ScHf2ZrOs4 in I4/mmm by r2SCAN → volume 17.0 Å³/atom